Within r2SCAN, the (110) face of tetragonal GaAgS<sub>2</sub> (t<sub>film</sub> = 4.1 Å) is found to have a mean distance to the nearest neighbour of 2.267 Å, a distance between the film's outermost nuclei of 3.152 Å and a shortest distance between two atoms of 2.196 Å. Within PBE, the (11-20) face of trigonal HgGeNAs [P3m1, trigonal] (t<sub>film</sub> = 7.7 Å) is found to have an electron affinity of 4.25 eV. P at the N position (next to 6 Mo) in trigonal Mo<sub>3</sub>WN<sub>4</sub> [P-3m1, trigonal] (1 of 16 replaced) was studied in PBEsol, where its lattice constant a equals 2.861 Å, its lattice constant c equals 11.47 Å, its mean distance from the doped site to its 6 nearest neighbours equals 2.297 Å and its change in volume per atom equals 2.930 %. Within PBE+D3(BJ), a neutral vacancy on the Se sublattice (next to 3 Ta) in hexagonal TiTaSe<sub>4</sub> [P-6m2, hexagonal] (periodic cell with 24 atoms) is found to have a density of states within about 0.4 eV of the Fermi level of 0.455 states/eV per atom. The (001) face of orthorhombic Nb<sub>2</sub>TaCN<sub>2</sub> [Immm, orthorhombic] (t<sub>film</sub> = 4.7 Å) was studied in PBE (remark: doubtful), where its density of states within about 0.2 eV of the Fermi level equals 0.483 states/eV per atom. cubic K<sub>4</sub>I<sub>3</sub>Cl [Im-3m, cubic] was studied in r2SCAN, where its bulk modulus equals 16 GPa. A 2D slab of rhombohedral Al<sub>2</sub>SeS [R3m, rhombohedral] (2-layer-thick film) was studied in PBEsol+D3 (remark: doubtful), where its ionization potential equals 6.10 eV. orthorhombic Co<sub>2</sub>FeMnP<sub>2</sub> [Pmn2<sub>1</sub>, orthorhombic] was studied in PBEsol, where its mean distance from Fe to its 13 nearest neighbours equals 2.583 Å. Within PBEsol, trigonal Si<sub>2</sub>CGe [P3m1, trigonal] is found to have a lattice constant a of 3.411 Å and a lattice constant c of 5.976 Å. orthorhombic Pt<sub>3</sub>Ni<sub>2</sub>Y [Cmmm, orthorhombic] was studied in PET-OMat-S (machine-learned potential), where its energy of formation equals -0.63 eV per atom. A (101) surface slab of Zn<sub>2</sub>BaAs<sub>2</sub> (thickness t ≈ 8 Å (ordered-cell indices)) was studied in PBE, where its ionization potential equals 4.42 eV. Within PBEsol, a (110) film of LiZnN (about 10 Å thick, with Cu for the outermost Li) is found to have a work function of 4.38 eV. shandite-type Sn<sub>2</sub>Co<sub>3</sub>S<sub>2</sub> was studied in vdW-DF-cx, where its calculated gap between filled and empty levels equals 0.000 eV. The (010) surface of BiSbSeTe2 [Cm] (4.2 Å film) was studied in PBE, where its calculated band gap equals 1.47 eV. Within SevenNet-0 (machine-learned potential), Ag2TaNbO6 [C2] is found to have an energy of formation of -1.92 eV per atom. Within r2SCAN, Cd at the Al position (site 1 of 2) in rhombohedral Al<sub>2</sub>InScO<sub>6</sub> [R3, rhombohedral] (1 of 8 replaced) is found to have a largest spin moment on one atom of 0.094 μB. Within LDA, TaNbN2 [P-6m2] (remark: doubtful) is found to have a density of states within about 0.2 eV of the Fermi level of 0.074 states/eV per atom. Within LDA, the (110) face of B1 ZrN (t<sub>film</sub> = 8.1 Å) is found to have a work function of 2.69 eV. In experiments on ZrN (Fm-3m), the work function is 3.9 eV. Sb at the S position in rhombohedral PtPdSTe [R3m, rhombohedral] (1 of 7 replaced) was studied in r2SCAN+D3(BJ), where its density of states within about 0.4 eV of the Fermi level equals 0.473 states/eV per atom. Te substituting for Sb (next to 4 In) in InGaSb2 [R3m] (25% Te) was studied in r2SCAN (remark: doubtful), where its density of states within about 0.4 eV of the Fermi level equals 0.340 states/eV per atom. Within RPBE, the (10-10) face of hexagonal MgS [P6<sub>3</sub>mc, hexagonal] (t<sub>film</sub> = 10.4 Å) is found to have an electron affinity of 3.17 eV. A 2D slab of orthorhombic In<sub>2</sub>Te<sub>5</sub> [Cmc2<sub>1</sub>, orthorhombic] (2-layer-thick film) was studied in PBEsol+D3, where its ionization potential equals 4.97 eV. Within LDA, the (110) face of tetragonal InScYN<sub>3</sub> [I4mm, tetragonal] (t<sub>film</sub> = 7.0 Å) (remark: doubtful: it includes the strain energy of another functional's geometry) is found to have a surface energy of 1.16 J/m². monoclinic BaN<sub>2</sub> [C2/c, monoclinic] was studied in PET-MAD-S 1.6 (machine-learned potential), where its energy of formation equals -0.72 eV per atom. As measured, it has a formation enthalpy of -172 kJ/mol. The (001) face of monteponite (CdO) (t<sub>film</sub> = 4.7 Å) was studied in AM05 (remark: doubtful: it includes the strain energy of another functional's geometry), where its surface energy equals 0.70 J/m². Measurements on CdO (Fm-3m) find a mean surface energy of 0.5 J/m² (rough surface enthalpy from heat of dissolution of powder, heat of solution calorimetry). A (100) surface slab of WTaGe<sub>2</sub>Si<sub>2</sub> (thickness t ≈ 8 Å (ordered-cell indices), Zr substitution at the outermost Ge sites) was studied in RPBE (remark: doubtful), where its density of states within about 0.2 eV of the Fermi level equals 0.605 states/eV per atom. Within PBEsol, Al4PSb3 [Pmm2] (under +2% of biaxial strain in the (001) plane) is found to have a lattice constant a of 4.321 Å, a lattice constant b of 8.661 Å and a lattice constant c of 5.842 Å. monoclinic Pt<sub>2</sub>CoFe<sub>9</sub> [P2/m, monoclinic] was studied in PBEsol, where its energy of formation equals -0.01 eV per atom. A neutral vacancy on the O sublattice (site 3 of 3) in theta-Al<sub>2</sub>O<sub>3</sub> (periodic cell with 30 atoms) was studied in HSE06@PBE, where its calculated widest gap near the Fermi level equals 4.614 eV and its calculated gap between filled and empty levels equals 4.614 eV. Experimentally, undoped Al2O3 (θ, C2/m) has a band gap of 7.4 eV. Within r2SCAN, orthorhombic Ga<sub>3</sub>AlP<sub>3</sub>As [Amm2, orthorhombic] is found to have a calculated band gap of 1.59 eV. A neutral Sn vacancy (site 3 of 4) in Sn2GeSi5 [Cm] (48-atom cell, from the pure elements) was studied in PET-OMat-S (machine-learned potential), where its defect formation energy equals 2.39 eV. Within PBE+D3(BJ), monoclinic Nb<sub>2</sub>Br<sub>5</sub>Cl<sub>3</sub> [Cm, monoclinic] is found to have a mean distance from Cl to its nearest neighbour of 2.510 Å and a mean distance from Br to its nearest neighbour of 2.487 Å.